Calculated properties

[GGA-PBEsol] InGa (P21/m): DOS within ~0.2 eV of EF = 0.420 states/eV per atom, ⟨vF⟩ = 11.38 10⁵ m/s, isotropically averaged Drude plasma energy = 10.43 eV, ⟨ρλ⟩ (orientational average) = 6.784 10⁻¹⁶ Ω m²
[BEEF-vdW] Nb4 W5 (C2/m): DOS within ~0.2 eV of EF = 0.559 states/eV per atom
[LDA (VWN)] Pt2 Ti1 (I4/mmm), in the unit cell of HfPt2: DOS within ~0.2 eV of EF = 0.856 states/eV per atom, ⟨vF⟩ = 2.668 10⁵ m/s
[DFT-LDA] Au2 Bi1 Ca2 P1 (P3m1), at 4 GPa: DOS within ~0.2 eV of EF = 0.102 states/eV per atom
[r²SCAN] AuAl (P213), on the lattice of PdAl: DOS within ~0.2 eV of EF = 0.175 states/eV per atom
[MS-B86bl] In1 La2 N1 Sr1 (P4/mmm): DOS within ~0.2 eV of EF = 0.572 states/eV per atom
[MS-PBEl] tantalum disilicide (Cmcm), in the unit cell of ZrSi2: DOS within ~0.2 eV of EF = 0.441 states/eV per atom
[r²SCAN] W2B (I4/mcm), -0.75% biaxial strain in the (110) plane: DOS within ~0.2 eV of EF = 0.529 states/eV per atom, E(ε) − E(0) = 2.706 meV per atom, mean in-plane stress σ∥ (positive = tensile) = -4.934 GPa
[WC] In1 Pd1 Sr1 (P-6m2): DOS within ~0.2 eV of EF = 0.662 states/eV per atom, ⟨vF⟩ = 5.600 10⁵ m/s
[HSE] Al1 Cr1 (Pm-3m) (remark: not the ground state): DOS within ~0.2 eV of EF = 0.291 states/eV per atom, spin polarisation near the Fermi level = 0.97 %, max. atomic spin moment ms = 3.145 μ_B
[r²SCAN] CsCl-type rhodium aluminide, uniaxial strain ε = +2% along [110]: DOS within ~0.2 eV of EF = 0.284 states/eV per atom, ⟨vF⟩ = 5.553 10⁵ m/s, E(ε) − E(0) = 4.731 meV per atom, tension-positive uniaxial stress = 5.711 GPa
[DFT-LDA] B2 C1 Ir2 Y1 (I4/mmm): DOS within ~0.2 eV of EF = 0.331 states/eV per atom
[r²SCAN] tungsten oxytribromide (C2/m): DOS within ~0.2 eV of EF = 0.882 states/eV per atom
[DFT-LDA] Be1 Bi4 Cd1 Ge2 (I-4), in the unit cell of BeCdSn2Bi4: DOS within ~0.2 eV of EF = 0.182 states/eV per atom
[rSCAN] Pd (Fm-3m): DOS within ~0.2 eV of EF = 2.165 states/eV per atom, ⟨vF⟩ = 2.925 10⁵ m/s, isotropically averaged Drude plasma energy = 7.298 eV, ⟨ρλ⟩ (orientational average) = 4.412 10⁻¹⁶ Ω m² [experiment: plasma energy = 5.5 eV]
[LAK] C2 Ta2 V1 W1 (Pm): DOS within ~0.2 eV of EF = 0.415 states/eV per atom